DFT results

compound  space group  case  functional  result
La$_4$Pt$_2$Pd$_2$As$_3$P  #5  (001)-plane biaxial strain: +2%  PBEsol  mean in-plane stress, positive in tension 4.792 GPa
Pb4Sn3Se2Te5  R3m  -1.5% biaxial strain in the (0001) plane  PET-OMat-S (machine-learned potential)  energy relative to the unstrained cell 2.647 meV/atom; mean in-plane stress, positive in tension -0.742 GPa
Cs$_2$HgF$_6$ (cesium mercury fluoride)  #225  -  PET-MAD-S 1.6 (machine-learned potential)  lowest optical phonon at the zone centre (negative if imaginary) 66.24 cm⁻¹
Mg$_2$BeCd$_3$Se$_6$ (magnesium beryllium cadmium selenide)  #156  -  HSE06  lattice constant a 4.180 Å; lattice constant c 20.70 Å; density 4.604 g/cm³; mean distance to the nearest neighbour 2.522 Å